DFT results

rhombohedral ErB3O6 (R3) / PBE / volume: 8.2 Å³/atom
Mn2TcO4 (Imma) / r²SCAN+U / volume: 12.0 Å³/atom
orthorhombic Sn2TiZr4Sb2 (C2221) / r2SCAN / volume: 21.8 Å³/atom
Rb(ClO4)Ne (Cmcm) / r2SCAN / volume: 18.5 Å³/atom
LiLuW2O8 (P2/c) / DD-r²SCANH with spin-orbit coupling / excess of the least direct gap over the band gap by DD-r2SCANH: 0.10 eV
tetragonal SnCu4KSe4 (P4/mmm) / r2SCAN / formation energy: -0.40 eV/atom
orthorhombic Co2OCl2 (Fddd) / r2SCAN / largest altermagnetic splitting: 0.31 eV / mean altermagnetic splitting: 0.050 eV / lead of the best altermagnetic order over the best other: 54.8 meV per magnetic atom
Zr2Ir2Si (C2/c) / PBE / calculated band gap: 0.00 eV
EuAs2O4 (Aea2) / r²SCAN+U, with Eu²⁺ and U = 5 eV / position of the lowest empty 4f level by r2SCAN+U: 12.7 eV / position of the highest filled 4f level by r2SCAN+U: 2.1 eV
rhombohedral SnAgSe2 (R-3m) / HSEsol / density: 7.21 g/cm³ / energy above competing phases: 13 meV/atom; vs measured: SnAgSe2 (cubic, Fm-3m): density = 6.98 g/cm³ (X-ray density)
orthorhombic ordered SrMnSb0.5As1.5 (Imm2) / r²SCAN+rVV10 / formation energy: -0.92 eV/atom
wurtzite GaN (P63mc) / HSE06 / calculated band gap: 3.20 eV; vs measured: band gap = 3.45 eV (298 K, direct)
orthorhombic AgKBr2 (Cmcm) / HSEsol / net magnetic moment: 0.00 μB/atom
hexagonal CoBa2SbO6 (P-6m2) / r²SCAN+U / calculated band gap: 2.27 eV
orthorhombic VPbCsO4 (Pnma) / r2SCAN / net magnetic moment: 0.00 μB/atom
Fe8CoGa (P4/m) / r2SCAN / density: 8.08 g/cm³ / energy above competing phases: 24 meV/atom / cohesive energy: 4.57 eV/atom / states at Fermi level: 0.41 per eV per atom
tetragonal SnZnPd4Lu2 (I41/amd) / PBE / volume: 18.3 Å³/atom
monoclinic N2S3O (P21) / r²SCAN+D4 / calculated band gap: 1.93 eV
tetragonal HfBiLuO2 (I4mm) / r2SCAN / density: 11.54 g/cm³ / energy above competing phases: 58 meV/atom / cohesive energy: 6.32 eV/atom / states at Fermi level: 0.28 per eV per atom
monoclinic MnCoF4 (Cm) / r²SCAN+U / density: 4.23 g/cm³
La2LuCl9 (P63) / HSE06 / calculated band gap: 6.25 eV
orthorhombic ScAsO4 (Cmcm) / r2SCAN / volume: 14.0 Å³/atom
tetragonal FeKH3 (P4/mmm) / r2SCAN / density: 2.94 g/cm³ / cohesive energy: 2.42 eV/atom
cubic Al6ScGd (Fm-3m) / r2SCAN / bulk modulus: 86 GPa
trigonal Mo2HfO8 (P-3m1) / r²SCAN+rVV10 / net magnetic moment: 0.00 μB/atom
tetragonal Ga2Mn2Mo (I4/mmm) / r2SCAN / net magnetic moment: 0.00 μB/atom
In3CrTe5 (P3m1) / r²SCAN+rVV10 / density: 5.77 g/cm³ / energy above competing phases: 28 meV/atom / cohesive energy: 3.10 eV/atom
Rb2NaMoF6 (Fm-3m) / r²SCAN+U (remark: the magnetic order is undecided) / largest atomic moment: 1.74 μB / magnetisation: 0.22 T / lead of parallel spins over the best other order: 0.0 meV per magnetic atom
trigonal NpCs2F6 (P-3m1) / r2SCAN / density: 5.46 g/cm³ / cohesive energy: 4.84 eV/atom
Co2VSn (Fm-3m) / PBE / density: 8.76 g/cm³ / energy above competing phases: 72 meV/atom / cohesive energy: 4.72 eV/atom / states at Fermi level: 1.10 per eV per atom
monoclinic MnSr4O5 (P21/m) / r2SCAN / formation energy: -2.72 eV/atom
Nd2Ta2O7Cl2 (C2/m) / HSE06 (remark: 4f levels left out) / calculated least direct gap: 4.72 eV